Computed values

| Compound | Space group | Case | Functional | Remark | Spin-spin contribution to the zero-field splitting D [MHz] | Spin-spin ZFS parameter abs(E_SS) [MHz] |
|---|---|---|---|---|---|---|
| GaP | - | vacancy–S complex (V_{Ga}–S_{P}), charge 0, spin 1, about C3v symmetry | PBEsol on HSE06 geometries | such values missed their lab check; not corrected for spin contamination | 728 | 0.00 |
| MgO | Fm-3m | N on O's site next to N on O's site, charge +2, spin 1, about D2h symmetry | r2SCAN on HSE06 geometries | such values missed their lab check; not corrected for spin contamination; values under 150 MHz may be the supercell's | 24348 | 17 |